Compound	Symmetry	System	Method	Result
WO3	R-3c	-	PBEsol, harmonic	lowest zone-centre optic phonon wavenumber calculated with PBEsol (negative when imaginary) -260 1/cm; ω_max(Γ) (PBEsol, no NAC) 1052 1/cm; minimum phonon wavenumber over wave vectors that double the unit cell (DFT-PBEsol, negative when imaginary) -174 1/cm; largest imaginary phonon frequency from PBEsol (shown as negative, 0 if none) -260 1/cm; maximum phonon frequency (PBEsol) 1052 1/cm
Nb4SnB2S	P-6m2, #187	-	PBEsol, harmonic	lowest zone-centre optic phonon wavenumber calculated with PBEsol (negative when imaginary) 91 1/cm; ω_max(Γ) (PBEsol, no NAC) 662 1/cm; minimum phonon wavenumber over wave vectors that double the unit cell (DFT-PBEsol, negative when imaginary) 52 1/cm; largest imaginary phonon frequency from PBEsol (shown as negative, 0 if none) 0 1/cm; maximum phonon frequency (PBEsol) 662 1/cm; mean vibrational frequency calculated with the PBEsol functional 307 1/cm
BaBiSb	P2_1/m, #11	-	PBEsol, harmonic	lowest zone-centre optic phonon wavenumber calculated with PBEsol (negative when imaginary) 34 1/cm; ω_max(Γ) (PBEsol, no NAC) 127 1/cm; minimum phonon wavenumber over wave vectors that double the unit cell (DFT-PBEsol, negative when imaginary) -11 1/cm; largest imaginary phonon frequency from PBEsol (shown as negative, 0 if none) -11 1/cm; maximum phonon frequency (PBEsol) 136 1/cm
HfGeSi	Cmcm, #63	element: Ge	PBEsol, harmonic	lowest zone-centre optic phonon wavenumber calculated with PBEsol (negative when imaginary) 90 1/cm; ω_max(Γ) (PBEsol, no NAC) 310 1/cm; minimum phonon wavenumber over wave vectors that double the unit cell (DFT-PBEsol, negative when imaginary) 61 1/cm; largest imaginary phonon frequency from PBEsol (shown as negative, 0 if none) 0 1/cm; maximum phonon frequency (PBEsol) 322 1/cm; mean vibrational frequency calculated with the PBEsol functional 197 1/cm
Mg3Rh4As	Im-3m, #229	element: As	PBEsol, harmonic	lowest zone-centre optic phonon wavenumber calculated with PBEsol (negative when imaginary) 40 1/cm; ω_max(Γ) (PBEsol, no NAC) 360 1/cm; minimum phonon wavenumber over wave vectors that double the unit cell (DFT-PBEsol, negative when imaginary) 77 1/cm; largest imaginary phonon frequency from PBEsol (shown as negative, 0 if none) 0 1/cm; maximum phonon frequency (PBEsol) 370 1/cm; mean vibrational frequency calculated with the PBEsol functional 206 1/cm
Sc4Sn3	I-43d, #220	-	PBEsol, harmonic	lowest zone-centre optic phonon wavenumber calculated with PBEsol (negative when imaginary) 84 1/cm; ω_max(Γ) (PBEsol, no NAC) 222 1/cm; minimum phonon wavenumber over wave vectors that double the unit cell (DFT-PBEsol, negative when imaginary) 56 1/cm; largest imaginary phonon frequency from PBEsol (shown as negative, 0 if none) 0 1/cm; maximum phonon frequency (PBEsol) 229 1/cm; mean vibrational frequency calculated with the PBEsol functional 154 1/cm
alpha-LiGaO2	R-3m	-	PBEsol, harmonic	lowest zone-centre optic phonon wavenumber calculated with PBEsol (negative when imaginary) 208 1/cm; ω_max(Γ) (PBEsol, no NAC) 567 1/cm; minimum phonon wavenumber over wave vectors that double the unit cell (DFT-PBEsol, negative when imaginary) 74 1/cm; largest imaginary phonon frequency from PBEsol (shown as negative, 0 if none) 0 1/cm; maximum phonon frequency (PBEsol) 653 1/cm; mean vibrational frequency calculated with the PBEsol functional 357 1/cm
Zr6OsBi2	P-62m, #189	element: Os	PBEsol, harmonic	lowest zone-centre optic phonon wavenumber calculated with PBEsol (negative when imaginary) 70 1/cm; ω_max(Γ) (PBEsol, no NAC) 221 1/cm; minimum phonon wavenumber over wave vectors that double the unit cell (DFT-PBEsol, negative when imaginary) 10 1/cm; largest imaginary phonon frequency from PBEsol (shown as negative, 0 if none) 0 1/cm; maximum phonon frequency (PBEsol) 224 1/cm; mean vibrational frequency calculated with the PBEsol functional 129 1/cm
BaTaO3	Pm-3m, #221	element: O	PBEsol, harmonic	lowest zone-centre optic phonon wavenumber calculated with PBEsol (negative when imaginary) 118 1/cm; ω_max(Γ) (PBEsol, no NAC) 566 1/cm; minimum phonon wavenumber over wave vectors that double the unit cell (DFT-PBEsol, negative when imaginary) 88 1/cm; largest imaginary phonon frequency from PBEsol (shown as negative, 0 if none) 0 1/cm; maximum phonon frequency (PBEsol) 731 1/cm; mean vibrational frequency calculated with the PBEsol functional 305 1/cm
Ca4Rh6TlP6	Im-3m, #229	-	PBEsol, harmonic	lowest zone-centre optic phonon wavenumber calculated with PBEsol (negative when imaginary) 59 1/cm; ω_max(Γ) (PBEsol, no NAC) 379 1/cm; minimum phonon wavenumber over wave vectors that double the unit cell (DFT-PBEsol, negative when imaginary) 53 1/cm; largest imaginary phonon frequency from PBEsol (shown as negative, 0 if none) 0 1/cm; maximum phonon frequency (PBEsol) 379 1/cm; mean vibrational frequency calculated with the PBEsol functional 207 1/cm
TlInPb2	R-3m, #166	-	PBEsol, harmonic	lowest zone-centre optic phonon wavenumber calculated with PBEsol (negative when imaginary) 22 1/cm; ω_max(Γ) (PBEsol, no NAC) 99 1/cm; minimum phonon wavenumber over wave vectors that double the unit cell (DFT-PBEsol, negative when imaginary) 12 1/cm; largest imaginary phonon frequency from PBEsol (shown as negative, 0 if none) 0 1/cm; maximum phonon frequency (PBEsol) 99 1/cm; mean vibrational frequency calculated with the PBEsol functional 53 1/cm
MgPd2Al	Fm-3m, #225	element: Pd	PBEsol, harmonic	lowest zone-centre optic phonon wavenumber calculated with PBEsol (negative when imaginary) 125 1/cm; ω_max(Γ) (PBEsol, no NAC) 307 1/cm; minimum phonon wavenumber over wave vectors that double the unit cell (DFT-PBEsol, negative when imaginary) 79 1/cm; largest imaginary phonon frequency from PBEsol (shown as negative, 0 if none) 0 1/cm; maximum phonon frequency (PBEsol) 331 1/cm; mean vibrational frequency calculated with the PBEsol functional 187 1/cm
LiBiSb2	P4/mmm	-	PBEsol, harmonic	lowest zone-centre optic phonon wavenumber calculated with PBEsol (negative when imaginary) 23 1/cm; ω_max(Γ) (PBEsol, no NAC) 287 1/cm; minimum phonon wavenumber over wave vectors that double the unit cell (DFT-PBEsol, negative when imaginary) 10 1/cm; largest imaginary phonon frequency from PBEsol (shown as negative, 0 if none) 0 1/cm; maximum phonon frequency (PBEsol) 287 1/cm; mean vibrational frequency calculated with the PBEsol functional 117 1/cm
Li7Si2	P-3m1, #164	-	PBEsol, harmonic	lowest zone-centre optic phonon wavenumber calculated with PBEsol (negative when imaginary) 113 1/cm; ω_max(Γ) (PBEsol, no NAC) 422 1/cm; minimum phonon wavenumber over wave vectors that double the unit cell (DFT-PBEsol, negative when imaginary) 78 1/cm; largest imaginary phonon frequency from PBEsol (shown as negative, 0 if none) 0 1/cm; maximum phonon frequency (PBEsol) 448 1/cm; mean vibrational frequency calculated with the PBEsol functional 290 1/cm
KBe2P2	I4/mmm	element: K	PBEsol, harmonic	lowest zone-centre optic phonon wavenumber calculated with PBEsol (negative when imaginary) 120 1/cm; ω_max(Γ) (PBEsol, no NAC) 470 1/cm; minimum phonon wavenumber over wave vectors that double the unit cell (DFT-PBEsol, negative when imaginary) 69 1/cm; largest imaginary phonon frequency from PBEsol (shown as negative, 0 if none) 0 1/cm; maximum phonon frequency (PBEsol) 550 1/cm; mean vibrational frequency calculated with the PBEsol functional 298 1/cm
YbRhH3	Pm-3m, #221	element: Rh	PBEsol, harmonic	lowest zone-centre optic phonon wavenumber calculated with PBEsol (negative when imaginary) 106 1/cm; ω_max(Γ) (PBEsol, no NAC) 1280 1/cm; minimum phonon wavenumber over wave vectors that double the unit cell (DFT-PBEsol, negative when imaginary) 68 1/cm; largest imaginary phonon frequency from PBEsol (shown as negative, 0 if none) 0 1/cm; maximum phonon frequency (PBEsol) 1505 1/cm; mean vibrational frequency calculated with the PBEsol functional 580 1/cm